Computed values

crystal & case & functional & remark & result \\
\hline
bare Al(111) slab & Al atom (in CH3Al; bonded to C, and to 3 Al of the surface) of the adsorbed product of the step AlMe2* → AlMe* + Me* (earlier: AlMe3 monomer dissociates at its bond to Me), adsorption density 0.91 nm⁻² & RPBE ΔSCF on r2SCAN+rVV10 geometries & its lab check passed, but had no case like this; the product may have lower forms & core-level Al 2p3/2 binding energy (from the Fermi level, calibrated to one measured line) 72.48 eV; core-level Al 2p3/2 binding-energy shift (relative to the substrate's own line) -0.16 eV \\
clean (1-102)-oriented α-Al$_2$O$_3$ surface & surface Al atom (bonded to 5 O, and to O of the adsorbate; 0.2 Å below the adsorbate-free surface's top heavy atom) beside intact adsorbed MeOH, adsorption density 0.82 nm⁻² & r2SCAN ΔSCF on r2SCAN+rVV10 geometries & its calibration, in a metal, may not carry over & core-level Al 2p3/2 binding energy (from the vacuum level of the adsorbate-free surface, calibrated to one measured line) 79.27 eV \\
(0001) surface of AlN with three fluorine atoms for every four outermost aluminum atoms & surface Al atom (bonded to F and 3 N; 1.7 Å below the adsorbate-free surface's top heavy atom) beside intact adsorbed NH3, adsorption density 1.00 nm⁻² & HSE06 ΔSCF on r2SCAN+rVV10 geometries & its lab check passed, but had no case like this; the slab has an unscreened polarization field; the slab's own field lowers the top's lines by roughly 0.55 eV against the substrate's; its calibration, in a metal, may not carry over; a bond of the surface opens & core-level Al 2p3/2 binding energy (from the vacuum level of the adsorbate-free surface, calibrated to one measured line) 79.85 eV \\
amorphous Si$_3$N$_4$ (F: 4.3 nm⁻², NH: 4.3 nm⁻²) & Al atom (bonded to 3 C, and to N of the surface) of intact adsorbed AlMe3, adsorption density 0.86 nm⁻² & HSE06 ΔSCF on r2SCAN+rVV10 geometries & its lab check passed, but had no case like this; one small patch, and a learned potential made the glass; the surface is metastable, as it has a lower form; its calibration, in a metal, may not carry over & core-level Al 2p3/2 binding energy (from the vacuum level of the adsorbate-free surface, calibrated to one measured line) 76.69 eV \\
bare α-quartz SiO2(0001), closed by siloxane bridges & Al atom (bonded to 2 C and Cl, and to O of the surface) of intact adsorbed AlMe2Cl, coverage 0.70 per nm² & PBEsol ΔSCF on r2SCAN+rVV10 geometries & its lab check passed, but had no case like this; its calibration, in a metal, may not carry over & core-level Al 2p3/2 binding energy (from the vacuum level of the adsorbate-free surface, calibrated to one measured line) 78.89 eV \\